Simulation summary

At the PBEsol level, triclinic Sr2Pt8Sb5P7 (P1) shows an energy of mixing ΔE_mix (reference states: SrPt4Sb6 and SrPt4P6, both in space group C2/c) of 67.72 meV atom⁻¹.